First-principles data

At the r2SCAN level, perovskite terbium chromite (remark: 4f levels left out) shows a computed E_CBM − E_VBM over the mesh k-points only (may exceed the true Eg, taken as 0 if below 0.1 eV) of 2.42 eV.
According to PBE, YV8Ni4 (space group I4/mmm) has a computed E_CBM − E_VBM over the mesh k-points only (may exceed the true Eg, taken as 0 if below 0.1 eV) of 0.00 eV.
At the PBE+U level, Rb2NiF5 (space group Cmcm) shows a computed E_CBM − E_VBM over the mesh k-points only (may exceed the true Eg, taken as 0 if below 0.1 eV) of 1.86 eV.
According to PBE, DyCrB2 (space group Imma) (remark: 4f levels left out) has a computed E_CBM − E_VBM over the mesh k-points only (may exceed the true Eg, taken as 0 if below 0.1 eV) of 0.00 eV.
At the r2SCAN level, RbK2VO3 (space group P213) shows a computed E_CBM − E_VBM over the mesh k-points only (may exceed the true Eg, taken as 0 if below 0.1 eV) of 1.82 eV.
According to PBE, Ca6Ni2Sn7 (space group C2/m) has a computed E_CBM − E_VBM over the mesh k-points only (may exceed the true Eg, taken as 0 if below 0.1 eV) of 0.00 eV.
According to PBE+U, BaNdFe2O5 (space group Pmma) (remark: 4f levels left out) has a computed E_CBM − E_VBM over the mesh k-points only (may exceed the true Eg, taken as 0 if below 0.1 eV) of 1.25 eV.
At the PBE level, VMn2BAs (space group Cmcm) shows a computed E_CBM − E_VBM over the mesh k-points only (may exceed the true Eg, taken as 0 if below 0.1 eV) of 0.00 eV.
At the r2SCAN level, Cs4Co2O5 (space group C2/c) shows a computed E_CBM − E_VBM over the mesh k-points only (may exceed the true Eg, taken as 0 if below 0.1 eV) of 0.88 eV.
At the PBE+U level, Rb2MnI6O18 (space group R-3) shows a computed E_CBM − E_VBM over the mesh k-points only (may exceed the true Eg, taken as 0 if below 0.1 eV) of 1.72 eV.
At the PBE+U level, Cs4CdCo3F12 (space group C2) shows a computed E_CBM − E_VBM over the mesh k-points only (may exceed the true Eg, taken as 0 if below 0.1 eV) of 3.14 eV.
According to r2SCAN, Na2MnP2O7 (sodium manganese pyrophosphate) (space group Imma) has a computed E_CBM − E_VBM over the mesh k-points only (may exceed the true Eg, taken as 0 if below 0.1 eV) of 2.32 eV.
At the r2SCAN level, TmCrSi2O7 (space group Cmme) (remark: 4f levels left out) shows a computed E_CBM − E_VBM over the mesh k-points only (may exceed the true Eg, taken as 0 if below 0.1 eV) of 1.34 eV.
At the PBE+U level, EuMnGaAl2 (space group Pnma) shows a computed E_CBM − E_VBM over the mesh k-points only (may exceed the true Eg, taken as 0 if below 0.1 eV) of 0.00 eV.
According to PBE+U, CsTlCoO2 (space group Cccm) has a computed E_CBM − E_VBM over the mesh k-points only (may exceed the true Eg, taken as 0 if below 0.1 eV) of 0.00 eV.
At the PBE+U level, Mn2HfCrO6 (space group Pmm2) shows a computed E_CBM − E_VBM over the mesh k-points only (may exceed the true Eg, taken as 0 if below 0.1 eV) of 1.00 eV.
According to r2SCAN, AgCrF5 (space group P21/c) has a computed E_CBM − E_VBM over the mesh k-points only (may exceed the true Eg, taken as 0 if below 0.1 eV) of 0.20 eV.
According to PBE+U, Cu6V2O7 (space group P21/c) has a computed E_CBM − E_VBM over the mesh k-points only (may exceed the true Eg, taken as 0 if below 0.1 eV) of 0.00 eV.
According to PBE+U, MgMnO2 (space group I41/amd) has a computed E_CBM − E_VBM over the mesh k-points only (may exceed the true Eg, taken as 0 if below 0.1 eV) of 2.18 eV.
According to PBE+U, Rb3NaV2O7 (space group C2221) has a computed E_CBM − E_VBM over the mesh k-points only (may exceed the true Eg, taken as 0 if below 0.1 eV) of 3.69 eV.
At the PBE+U level, AgCrS2O8 (space group C2/m) shows a computed E_CBM − E_VBM over the mesh k-points only (may exceed the true Eg, taken as 0 if below 0.1 eV) of 1.91 eV.
At the r2SCAN level, Sr5V2BiO10 (space group Cm) shows a computed E_CBM − E_VBM over the mesh k-points only (may exceed the true Eg, taken as 0 if below 0.1 eV) of 0.00 eV.
At the PBE+U level, BaP2Cr2O8 (space group P1) shows a computed E_CBM − E_VBM over the mesh k-points only (may exceed the true Eg, taken as 0 if below 0.1 eV) of 2.98 eV.
According to r2SCAN, Ba4CrRe2O12 (space group R-3m) has a computed E_CBM − E_VBM over the mesh k-points only (may exceed the true Eg, taken as 0 if below 0.1 eV) of 0.00 eV.
At the PBE+U level, KAgFeO2 (space group Cccm) shows a computed E_CBM − E_VBM over the mesh k-points only (may exceed the true Eg, taken as 0 if below 0.1 eV) of 0.16 eV.
At the PBE level, Mg2LaMn9 (space group P63/mmc) shows a computed E_CBM − E_VBM over the mesh k-points only (may exceed the true Eg, taken as 0 if below 0.1 eV) of 0.00 eV.
At the PBE+U level, KMn3NbO9 (space group Pmn21) shows a computed E_CBM − E_VBM over the mesh k-points only (may exceed the true Eg, taken as 0 if below 0.1 eV) of 0.00 eV.
At the r2SCAN level, CuCoAsO4 (space group Cmcm) shows a computed E_CBM − E_VBM over the mesh k-points only (may exceed the true Eg, taken as 0 if below 0.1 eV) of 0.29 eV.
At the PBE+U level, GdAgTi2O6 (space group Pmc21) shows a computed E_CBM − E_VBM over the mesh k-points only (may exceed the true Eg, taken as 0 if below 0.1 eV) of 2.21 eV.
According to PBE+U, Li2FeO2F (space group P-3m1) has a computed E_CBM − E_VBM over the mesh k-points only (may exceed the true Eg, taken as 0 if below 0.1 eV) of 1.88 eV.
According to PBE, K3NiSi4 (space group Pmmn) has a computed E_CBM − E_VBM over the mesh k-points only (may exceed the true Eg, taken as 0 if below 0.1 eV) of 0.00 eV.
At the r2SCAN level, Li2Ni3NbO8 (space group P63mc) shows a computed E_CBM − E_VBM over the mesh k-points only (may exceed the true Eg, taken as 0 if below 0.1 eV) of 0.00 eV.